Calculated properties

| Compound | Symmetry | Case | Functional | Remark | DOS within ~0.4 eV of EF [states/eV per atom] |
|---|---|---|---|---|---|
| tetragonal Ca3YPt4 | I4/mmm, tetragonal | neutral V_Pt defect, 32-atom cell | optB88-vdW | doubtful | 0.340 |